Computed values

According to MS1, Ca4SnP in P4/mmm has a volume of 32 Å³/atom.